First-principles data

Task: estimate the r2SCAN + spin-orbit coupling result for hole transport in monoclinic Ti(AsO<sub>4</sub>)F [C2/c].
Answer: thermoelectric power at 600 K and a carrier density of 1e+18 cm⁻³ 754 μV/K, thermoelectric power at 600 K and a carrier density of 1e+19 cm⁻³ 556 μV/K, thermoelectric power at 600 K and a carrier density of 1e+20 cm⁻³ 360 μV/K and thermoelectric power at 600 K and a carrier density of 1e+21 cm⁻³ 179 μV/K

Q: What does r2SCAN + spin-orbit coupling give for hole transport in cubic SnF<sub>3</sub> [Fm-3m]?
A: The thermoelectric power at 600 K and a carrier density of 1e+18 cm⁻³ is 753 μV/K, the thermoelectric power at 600 K and a carrier density of 1e+19 cm⁻³ is 554 μV/K, the thermoelectric power at 600 K and a carrier density of 1e+20 cm⁻³ is 355 μV/K and the thermoelectric power at 600 K and a carrier density of 1e+21 cm⁻³ is 153 μV/K.

Q: What does HSE06 + spin-orbit coupling give for mobile electrons in cubic Ca<sub>6</sub>PtO<sub>8</sub> [Fm-3m]?
A: The thermoelectric power at 600 K and a carrier density of 1e+18 cm⁻³ is -642 μV/K, the thermoelectric power at 600 K and a carrier density of 1e+19 cm⁻³ is -444 μV/K, the thermoelectric power at 600 K and a carrier density of 1e+20 cm⁻³ is -251 μV/K and the thermoelectric power at 600 K and a carrier density of 1e+21 cm⁻³ is -89 μV/K.

Task: estimate the r2SCAN + spin-orbit coupling result for mobile electrons in orthorhombic Ba<sub>2</sub>Ag<sub>2</sub>ZnO<sub>2</sub>Se<sub>2</sub> [Cmce].
Answer: thermoelectric power at 600 K and a carrier density of 1e+18 cm⁻³ -423 μV/K, thermoelectric power at 600 K and a carrier density of 1e+19 cm⁻³ -232 μV/K and thermoelectric power at 600 K and a carrier density of 1e+20 cm⁻³ -83 μV/K

Q: What does r2SCAN + spin-orbit coupling give for mobile electrons in trigonal SrV<sub>2</sub>O<sub>6</sub> [P-31m]?
A: The thermoelectric power at 600 K and a carrier density of 1e+18 cm⁻³ is -763 μV/K, the thermoelectric power at 600 K and a carrier density of 1e+19 cm⁻³ is -564 μV/K, the thermoelectric power at 600 K and a carrier density of 1e+20 cm⁻³ is -366 μV/K and the thermoelectric power at 600 K and a carrier density of 1e+21 cm⁻³ is -169 μV/K.

Q: What does r2SCAN + spin-orbit coupling give for hole transport in trigonal BaTiTeO<sub>6</sub> [P312]?
A: The thermoelectric power at 600 K and a carrier density of 1e+18 cm⁻³ is 790 μV/K, the thermoelectric power at 600 K and a carrier density of 1e+19 cm⁻³ is 592 μV/K, the thermoelectric power at 600 K and a carrier density of 1e+20 cm⁻³ is 394 μV/K and the thermoelectric power at 600 K and a carrier density of 1e+21 cm⁻³ is 201 μV/K.

Q: What does r2SCAN + spin-orbit coupling give for hole transport in monoclinic AgHg<sub>2</sub>InS<sub>4</sub> [Cm] (remark: The undoped crystal's own electrons and holes change the coefficient by 10 μV/K or more up to 10¹⁹ per cm³ at 300 K, up to 10²⁰ at 600 K and up to 10²⁰ at 900 K, and the second set's often at heavier doping and lower temperature too. Those values, of which some even have their sign reversed, hang on the gap, and on giving electrons and holes the same relaxation time. r2SCAN usually makes a gap too narrow. HSE06 gives these bands a gap of 0.68 eV)?
A: The thermoelectric power at 600 K and a carrier density of 1e+18 cm⁻³ is -71 μV/K, the thermoelectric power at 600 K and a carrier density of 1e+19 cm⁻³ is 32 μV/K, the thermoelectric power at 600 K and a carrier density of 1e+20 cm⁻³ is 213 μV/K and the thermoelectric power at 600 K and a carrier density of 1e+21 cm⁻³ is 84 μV/K.

Q: What does hybrid DFT (HSE06) give for hole transport in zircon-type TbVO<sub>4</sub>?
A: The thermoelectric power at 600 K and a carrier density of 1e+18 cm⁻³ is 832 μV/K, the thermoelectric power at 600 K and a carrier density of 1e+19 cm⁻³ is 634 μV/K, the thermoelectric power at 600 K and a carrier density of 1e+20 cm⁻³ is 436 μV/K and the thermoelectric power at 600 K and a carrier density of 1e+21 cm⁻³ is 246 μV/K.

Task: estimate the r2SCAN + spin-orbit coupling result for holes in SrCdBi2 [I4/mmm] (remark: The undoped crystal's own electrons and holes change the coefficient by 10 μV/K or more up to 10²⁰ per cm³ at 300 K, up to 10²¹ at 600 K and up to 10²¹ at 900 K, and the second set's often at heavier doping and lower temperature too. Those values, of which some even have their sign reversed, hang on the overlap, and on giving electrons and holes the same relaxation time. r2SCAN can close a real gap. HSE06 gives these bands no gap).
Answer: thermoelectric power at 600 K and a carrier density of 1e+18 cm⁻³ -85 μV/K, thermoelectric power at 600 K and a carrier density of 1e+19 cm⁻³ -85 μV/K, thermoelectric power at 600 K and a carrier density of 1e+20 cm⁻³ -82 μV/K and thermoelectric power at 600 K and a carrier density of 1e+21 cm⁻³ 19 μV/K

Task: estimate the HSE06 + spin-orbit coupling result for mobile electrons in tetragonal Cu<sub>3</sub>AsO<sub>4</sub> [I-42m].
Answer: thermoelectric power at 600 K and a carrier density of 1e+18 cm⁻³ -282 μV/K, thermoelectric power at 600 K and a carrier density of 1e+19 cm⁻³ -231 μV/K and thermoelectric power at 600 K and a carrier density of 1e+20 cm⁻³ -87 μV/K

Task: estimate the r2SCAN + spin-orbit coupling result for hole transport in monoclinic K<sub>3</sub>AlO<sub>3</sub> [C2/m] (remark: The holes are so heavy that they may hop rather than move in bands, which the calculation assumes).
Answer: thermoelectric power at 600 K and a carrier density of 1e+18 cm⁻³ 845 μV/K, thermoelectric power at 600 K and a carrier density of 1e+19 cm⁻³ 647 μV/K, thermoelectric power at 600 K and a carrier density of 1e+20 cm⁻³ 449 μV/K and thermoelectric power at 600 K and a carrier density of 1e+21 cm⁻³ 250 μV/K

Task: estimate the r2SCAN + spin-orbit coupling result for mobile electrons in WC-type ZrTe (remark: The undoped crystal's own electrons and holes change the coefficient by 10 μV/K or more up to 10²⁰ per cm³ at 300 K, up to 10²¹ at 600 K and up to 10²¹ at 900 K, and the second set's often at heavier doping and lower temperature too. Those values, of which some even have their sign reversed, hang on the overlap, and on giving electrons and holes the same relaxation time. r2SCAN can close a real gap. HSE06 gives these bands no gap).
Answer: thermoelectric power at 600 K and a carrier density of 1e+18 cm⁻³ 41 μV/K, thermoelectric power at 600 K and a carrier density of 1e+19 cm⁻³ 40 μV/K, thermoelectric power at 600 K and a carrier density of 1e+20 cm⁻³ 26 μV/K and thermoelectric power at 600 K and a carrier density of 1e+21 cm⁻³ -100 μV/K